First-principles data

beta-yttrium disilicate, point defect Ru_{Si}, x_Ru = 10% | TPSS | calculated energy separation between the highest filled and lowest empty states: 1.349 eV